First-principles data

crystal	symmetry	system	method	calculated VBM–CBM gap [eV]
monoclinic Y2Pt2In3	C2/m	-	r2SCAN+SOC	0.0
monoclinic ZrSn2SSe5	Cm	ultrathin sheet, layer count 1	DFT-r2SCAN	0.7
monoclinic Au2CuAgGe8P8	P2	-	BEEF-vdW	0.0
monoclinic Y6CSe3S2	C2/m	(010)-oriented surface, film thickness 17.4 Å	BEEF-vdW	0.0